Simulation summary

Within rVV10, the Vac(Te)⁰ defect (site 3 of 8) in HfZr2PtTe8 (space group P3m1) (36 atoms per supercell, pure elements as reference) is found to have an E_f of 2.60 eV. The Vac(K)⁰ defect (site 1 of 3) in K3BiO4 (space group P-1) (32 atoms per supercell, pure elements as reference) was studied in SevenNet-l3i5 (machine-learned potential), where its E_f equals 3.03 eV.